Computed values

Within PET-MAD-S 1.6 (machine-learned potential), ordered Mg0.5Zn0.5O (Pmc21, No. 26) (under uniaxial strain of -0.8% in the [100] direction) (remark: without LO-TO splitting) is found to have a highest optical phonon frequency at Γ of 560 cm⁻¹.